Simulation summary

BiNiF$_{6}$ in R$\bar{3}$, rhombohedral, zinc at the nickel position (Zn$_{Ni}$), substituted fraction x = 1/4 | DFT-LDA (remark: doubtful: it includes the strain energy of another functional's geometry) | substitutional energy -2.24 eV
Zr$_{2}$Si in I4/mcm, tetragonal, bismuth at the silicon position (Bi$_{Si}$), substituted fraction x = 1/8 | PET-OMat-S (machine-learned potential) | substitutional energy 1.99 eV